Task: estimate the PBEsol+SOC result for the (100) surface of AgMnO2 (C2/m) (10.7 Å film) (remark: not the ground state).
Answer: IP 4.65 eV

Q: What does hybrid DFT (HSE06) give for a Ta₂Mo(100) slab (No. 12) (4.0 Å thick) (remark: doubtful)?
A: The DOS near E_F (about ±0.2 eV) is 0.991 states/eV per atom.

Task: estimate the optPBE-vdW result for an YSc₂Ni₃(110) slab (No. 123) (6.8 Å thick).
Answer: computed E_gap 0.00 eV

Task: estimate the SevenNet-0 (machine-learned potential) result for Co₄Ni₄Cu₅Ru (No. 6).
Answer: transverse wave speed c_T in a polycrystalline solid 2.345 km s⁻¹ and elastic Debye temperature θ_D 348.6 K